Computed values

Formula  Symmetry  Case  Theory  Remark  Result
Ag1 Pd2  I4/mmm  -  PBEsol+DMFT  -  maximum long-time d-shell magnetic moment in the paramagnetic phase 0.068 μ_B; max. d-shell μ_inst 0.654 μ_B; QP mass enhancement 1.130
Cr1 Cu1 I6 Rb2  P-3m1  -  PBEsol+DMFT  -  maximum long-time d-shell magnetic moment in the paramagnetic phase 3.371 μ_B; max. d-shell μ_inst 3.546 μ_B
Ta5Mn4Ni  P4/mmm  +1% biaxial strain in the (001) plane  PBEsol+DMFT  -  maximum long-time d-shell magnetic moment in the paramagnetic phase 0.190 μ_B; max. d-shell μ_inst 1.763 μ_B; QP mass enhancement 1.248
Au6 Ni1 Ta1  P4/mmm  -  PBEsol+DMFT  -  maximum long-time d-shell magnetic moment in the paramagnetic phase 0.589 μ_B; max. d-shell μ_inst 1.002 μ_B; QP mass enhancement 1.349
Cr2Se3  P-31c  +2% biaxial strain in the (0001) plane  PBEsol+DMFT  -  maximum long-time d-shell magnetic moment in the paramagnetic phase 3.289 μ_B; max. d-shell μ_inst 3.515 μ_B
In4 Mn1 Pd5  P4/mmm  -  PBEsol+DMFT  not the ground state  maximum long-time d-shell magnetic moment in the paramagnetic phase 3.932 μ_B; max. d-shell μ_inst 4.005 μ_B
Cu1 Mg1 Se4 Zn2  I-42m  -1% uniaxial strain along [100]  PBEsol+DMFT  -  maximum long-time d-shell magnetic moment in the paramagnetic phase 0.047 μ_B; max. d-shell μ_inst 0.413 μ_B; QP mass enhancement 1.018
Ca1 Cu1 O2  Cmmm  +1.5% biaxial strain in the (010) plane  PBEsol+DMFT  -  maximum long-time d-shell magnetic moment in the paramagnetic phase 0.786 μ_B; max. d-shell μ_inst 0.917 μ_B
S3 Se1 V1 W1  P3m1  at 6 GPa  PBEsol+DMFT  -  maximum long-time d-shell magnetic moment in the paramagnetic phase 0.456 μ_B; max. d-shell μ_inst 1.808 μ_B; QP mass enhancement 1.434
Tl2MnF4  I4/mmm  -  PBEsol+DMFT  -  maximum long-time d-shell magnetic moment in the paramagnetic phase 4.901 μ_B; max. d-shell μ_inst 4.910 μ_B
Cu1 Sb3 Ti2  P-4m2  +3.6% shear strain between [100] and [001]  PBEsol+DMFT  -  maximum long-time d-shell magnetic moment in the paramagnetic phase 0.244 μ_B; max. d-shell μ_inst 1.666 μ_B; QP mass enhancement 1.208
F6 Pd1 Zr1  R-3  at 6 GPa  PBEsol+DMFT  -  maximum long-time d-shell magnetic moment in the paramagnetic phase 1.836 μ_B; max. d-shell μ_inst 1.878 μ_B